- monoclinic Pd₈AuGa₂ in C2/m, No. 12: DFT-r2SCAN first-neighbor distance r(Pd–Ga) 2.51 angstrom, first-neighbor distance r(Pd–Au) 2.67 angstrom